Al(CH3)3Cl(ads) → Al(CH3)3(ads) + Cl(ads) on CoAl(110) with mixed Al/Co termination; rev-vdW-DF2 (remark: this method missed its lab check; the barrier may be too low, as DFT didn't follow the whole path); forward activation barrier from the adsorbed reactant: 0.12 eV
reaction Al(Me-amd)(CH3)2* → Al(Me-amd)(CH3)* + CH3* on Rh(111), Me-amd: N,N'-dimethylacetamidinate; RPBE//rev-vdW-DF2; forward activation barrier from the adsorbed reactant: 0.43 eV; energy of the activated complex relative to the reactant in the gas phase: 0.31 eV